Computed values

When the (110) facet of tetragonal O6Sn2Ti (P-42_1m) is calculated with r²SCAN, the r²SCAN adsorption energy E_ads of molecularly adsorbed H2 is -0.20 eV.
We ran r²SCAN on the (010) surface of Nd3GeTe2 (Fddd) and found that its r²SCAN adsorption energy E_ads of molecularly adsorbed H2 is -0.18 eV.
When the (111) surface of Hf6In2N (Fm-3m) is calculated with r²SCAN, the r²SCAN adsorption energy E_ads of molecularly adsorbed H2 is -0.56 eV.
We ran r²SCAN on the (01-12) facet of rhombohedral SbSc5Te4 (R-3m) and found that its r²SCAN adsorption energy E_ads of molecularly adsorbed H2 is -0.23 eV.
We ran r²SCAN on the (102) facet of tetragonal AgErSb2 (P4/nmm) and found that its r²SCAN adsorption energy E_ads of molecularly adsorbed H2 is -0.18 eV.
When the (103) surface of BaMg2In2 (I4/mmm) is calculated with r²SCAN, the r²SCAN adsorption energy E_ads of molecularly adsorbed H2 is -0.07 eV.
We ran r²SCAN on the (001) facet of tetragonal scheelite BiO4V and found that its r²SCAN adsorption energy E_ads of molecularly adsorbed H2 is -0.06 eV.
When the (010) facet of orthorhombic HfNZr3 (Pmn2_1) is calculated with r²SCAN, the r²SCAN adsorption energy E_ads of molecularly adsorbed H2 is -0.30 eV.
We ran r²SCAN on the (01-18) facet of rhombohedral Mg6PrY (R-3m) and found that its r²SCAN adsorption energy E_ads of molecularly adsorbed H2 is -0.25 eV.
We ran r²SCAN on the (001) facet of tetragonal La4OZn2 (I4/mmm) and found that its r²SCAN adsorption energy E_ads of molecularly adsorbed H2 is -0.10 eV.
We ran r²SCAN on the (010) surface of Sc5GeSe5 (C2/m) and found that its r²SCAN adsorption energy E_ads of molecularly adsorbed H2 is -0.20 eV.
When the (010) facet of orthorhombic C3Nb2Ti (Immm) is calculated with r²SCAN, the r²SCAN adsorption energy E_ads of molecularly adsorbed H2 is -0.15 eV.
We ran r²SCAN on the (001) facet of tetragonal Al2Cr3Mn (P4mm) and found that its r²SCAN adsorption energy E_ads of molecularly adsorbed H2 is -0.10 eV.
We ran r²SCAN on the (001) surface of La2InO2 (I4/mmm) and found that its r²SCAN adsorption energy E_ads of molecularly adsorbed H2 is -0.16 eV.
We ran r²SCAN on the (102) facet of tetragonal CuErSb2 (P4/nmm) and found that its r²SCAN adsorption energy E_ads of molecularly adsorbed H2 is -0.19 eV.
We ran r²SCAN on the (31-1) facet of monoclinic Ba2O8Ti3 (C2/m) and found that its r²SCAN adsorption energy E_ads of molecularly adsorbed H2 is -0.10 eV.
When the (111) facet of orthorhombic C2NiY (Amm2) is calculated with r²SCAN, the r²SCAN adsorption energy E_ads of molecularly adsorbed H2 is -0.23 eV.
When the (010) facet of monoclinic Cu2SSiTe3Zn (Cm) is calculated with r²SCAN, the r²SCAN adsorption energy E_ads of molecularly adsorbed H2 is -0.08 eV.
When the (011) facet of monoclinic Cd3O8P2 (P2_1/c) is calculated with r²SCAN, the r²SCAN adsorption energy E_ads of molecularly adsorbed H2 is -0.18 eV.
We ran r²SCAN on the (001) surface of Gd4Si3S12 (P21/c) and found that its r²SCAN adsorption energy E_ads of molecularly adsorbed H2 is -0.18 eV.
When the (10-1) facet of monoclinic Sb2Sc3Se (C2/m) is calculated with r²SCAN, the r²SCAN adsorption energy E_ads of molecularly adsorbed H2 is -0.20 eV.
We ran r²SCAN on the (010) facet of orthorhombic N4Sc3Ta (Cmmm) and found that its r²SCAN adsorption energy E_ads of molecularly adsorbed H2 is -0.12 eV.
We ran r²SCAN on the (100) facet of tetragonal BeMgP4Sn2 (I-4) and found that its r²SCAN adsorption energy E_ads of molecularly adsorbed H2 is -0.15 eV.
When the (001) facet of tetragonal GeHfTa (I4/mmm) is calculated with r²SCAN, the r²SCAN adsorption energy E_ads of molecularly adsorbed H2 is -0.29 eV.